transition-state theory on r²SCAN+rVV10 gives one H2O molecule in amorphous La₂Si₂O₇ network (at one cell's bottleneck, in a ring of 2 La, 3 Si and 5 O atoms, centred 1.29 Å from the nearest atom of the undisturbed glass, closest contact H to O 1.82 Å) (remark: not checked against measurements; a learned potential made the glass; bonds of the glass change; for the intact gas, which may also react with the glass; a lower path may be missing; uncertain by an order of magnitude or more; a real film may be far more permeable) a log10 of that cell's dilute-gas permeability in mol/(m s Pa) at 200 °C of -23.3, a log10 of that cell's dilute-gas permeability in mol/(m s Pa) at 400 °C of -21.0 and a log10 of that cell's dilute-gas permeability in mol/(m s Pa) at 900 °C of -18.7.

transition-state theory on r²SCAN+rVV10 gives one He atom in amorphous Na₂Si₂O₅ network (at one cell's bottleneck, in a ring of 2 Na, 5 Si and 7 O atoms, centred 1.22 Å from the nearest atom of the undisturbed glass, closest contact He to O 2.36 Å) (remark: not checked against measurements; a learned potential made the glass; bonds of the glass change; uncertain by an order of magnitude or more; a real film may be far more permeable) a log10 of that cell's dilute-gas permeability in mol/(m s Pa) at 25 °C of -19.5, a log10 of that cell's dilute-gas permeability in mol/(m s Pa) at 200 °C of -17.1 and a log10 of that cell's dilute-gas permeability in mol/(m s Pa) at 400 °C of -16.0.

transition-state theory on PBE0-D3(BJ) on r²SCAN+rVV10 geometries gives one NO molecule in amorphous TiSi₂O₆ network (remark: not checked against measurements; a learned potential made the glass; the search can miss sites where the gas takes an electron or reacts; may hold only below about 10^5 Pa; uncertain by an order of magnitude or more; a real film may be far more permeable; in some cells the top is approximate, as no saddle converged) a log10 of the permeation coefficient in mol/(m·s·Pa) (low-pressure limit, 25 °C, median of 5 cells) of -31.6.

transition-state theory on PBE0-D3(BJ) on r²SCAN+rVV10 geometries predicts that one HF molecule in amorphous As₂Se₃ network (remark: not checked against measurements; a learned potential made the glass; may hold only below about 10^3 Pa; uncertain by an order of magnitude or more; a real film may be far more permeable; in some cells a lower path may be missing, or the gas only turns or shifts at the saddle) has a log10 of the permeation coefficient in mol/(m·s·Pa) (low-pressure limit, 25 °C, median of 5 cells) of -19.4.

transition-state theory on r²SCAN+rVV10 gives one triplet O2 molecule in amorphous SnO₂ network (at one cell's bottleneck, in a ring of 5 Sn and 5 O atoms, centred 1.64 Å from the nearest atom of the undisturbed glass, closest contact O to O 2.04 Å) (remark: not checked against measurements; a learned potential made the glass; the search can miss sites where the gas takes an electron or reacts; the gas is partly an ion, which semilocal DFT favours; some of the gas's spin passes to the glass; a lower path may be missing; uncertain by an order of magnitude or more; a real film may be far more permeable) a log10 of that cell's dilute-gas permeability in mol/(m s Pa) at 25 °C of -78.9, a log10 of that cell's dilute-gas permeability in mol/(m s Pa) at 200 °C of -55.7 and a log10 of that cell's dilute-gas permeability in mol/(m s Pa) at 400 °C of -43.9.

transition-state theory on r²SCAN+rVV10 gives one Xe atom in amorphous GeSe₂ network (at the bottleneck in one periodic cell, closest contact 3.50 Å between Xe of the gas and Se of the glass, opening centred 2.17 Å from the nearest atom of the undisturbed structure) (remark: not checked against measurements; a learned potential made the glass; the top is approximate, as no saddle converged; uncertain by an order of magnitude or more; a real film may be far more permeable) a log10 of that cell's dilute-gas permeability in mol/(m s Pa) at 25 °C of -30.4, a log10 of that cell's dilute-gas permeability in mol/(m s Pa) at 200 °C of -24.4 and a log10 of that cell's dilute-gas permeability in mol/(m s Pa) at 400 °C of -21.4.

transition-state theory on r²SCAN+rVV10 predicts that one Ar atom in amorphous Ga₂O₃ network (at one cell's bottleneck, in a ring of 5 Ga and 5 O atoms, centred 1.69 Å from the nearest atom of the undisturbed glass, closest contact Ar to O 2.38 Å) (remark: not checked against measurements; a learned potential made the glass; bonds of the glass change; uncertain by an order of magnitude or more; a real film may be far more permeable) has a log10 of that cell's dilute-gas permeability in mol/(m s Pa) at 25 °C of -82.3, a log10 of that cell's dilute-gas permeability in mol/(m s Pa) at 200 °C of -57.2 and a log10 of that cell's dilute-gas permeability in mol/(m s Pa) at 400 °C of -44.5.

transition-state theory on r²SCAN+rVV10 predicts that one NH3 molecule in amorphous SiO_x (x = 1.75) in a supercell of composition Si₄₀O₇₀ (remark: not checked against measurements; the glass is a bond-switching model; uncertain by an order of magnitude or more; a real film may be far more permeable; in some cells a lower path may be missing) has a log10 of the permeation coefficient in mol/(m·s·Pa) (low-pressure limit, 200 °C, median of 5 cells) of -21.9, a log10 of the permeation coefficient in mol/(m·s·Pa) (low-pressure limit, 400 °C, median of 5 cells) of -20.1 and a log10 of the permeation coefficient in mol/(m·s·Pa) (low-pressure limit, 900 °C, median of 5 cells) of -18.1.

transition-state theory on r²SCAN+rVV10 predicts that one Xe atom in a-SiO₂ (normal density, bond-switching model) (at one cell's bottleneck, in a ring of 8 Si and 8 O atoms, centred 2.06 Å from the nearest atom of the undisturbed glass, closest contact Xe to O 2.81 Å) (remark: not checked against measurements; the glass is a bond-switching model; uncertain by an order of magnitude or more; a real film may be far more permeable) has a log10 of that cell's dilute-gas permeability in mol/(m s Pa) at 25 °C of -56.7, a log10 of that cell's dilute-gas permeability in mol/(m s Pa) at 200 °C of -41.1, a log10 of that cell's dilute-gas permeability in mol/(m s Pa) at 400 °C of -33.2 and a log10 of that cell's dilute-gas permeability in mol/(m s Pa) at 900 °C of -25.1.

transition-state theory on r²SCAN+rVV10 gives one HF molecule in borosilicate glass with an atomic ratio B:Si = 4:15 (modeled as Si₃₀B₈O₇₂) (at one cell's bottleneck, in a ring of 8 Si and 8 O atoms, centred 1.85 Å from the nearest atom of the undisturbed glass, closest contact H to O 1.63 Å) (remark: not checked against measurements; the glass is a bond-switching model; uncertain by an order of magnitude or more; a real film may be far more permeable) a log10 of that cell's dilute-gas permeability in mol/(m s Pa) at 200 °C of -15.2, a log10 of that cell's dilute-gas permeability in mol/(m s Pa) at 400 °C of -15.2 and a log10 of that cell's dilute-gas permeability in mol/(m s Pa) at 900 °C of -15.0.

transition-state theory on r²SCAN+rVV10 predicts that one NO molecule in amorphous SiBCN with 8% H (modelled as Si28B24N54C8H10) (remark: not checked against measurements; the glass is a bond-switching model; the search can miss sites where the gas takes an electron or reacts; may hold only below about 10^4 Pa; for the intact gas, which may also react with the glass; may be too low, as a cell with no path isn't counted; uncertain by an order of magnitude or more; a real film may be far more permeable; in some cells what the saddle joins is unconfirmed, or the barrier is only a lower bound for its path, or the top is approximate, as no saddle converged) has a log10 of the permeation coefficient in mol/(m·s·Pa) (low-pressure limit, 25 °C, median of 4 cells) of -28.5.

transition-state theory on r²SCAN on r²SCAN+rVV10 geometries predicts that one H2 molecule in amorphous HfAl2O5 (remark: not checked against measurements; a learned potential made the glass; for the intact gas, which may also react with the glass; may be too low, as a cell with no path isn't counted; uncertain by an order of magnitude or more; a real film may be far more permeable; in some cells one of the path's saddles is unconfirmed, so the barrier may be too low) has a log10 of the permeation coefficient in mol/(m·s·Pa) (low-pressure limit, 25 °C, median of 4 cells) of -45.5, a log10 of the permeation coefficient in mol/(m·s·Pa) (low-pressure limit, 200 °C, median of 4 cells) of -33.7 and a log10 of the permeation coefficient in mol/(m·s·Pa) (low-pressure limit, 400 °C, median of 4 cells) of -27.7.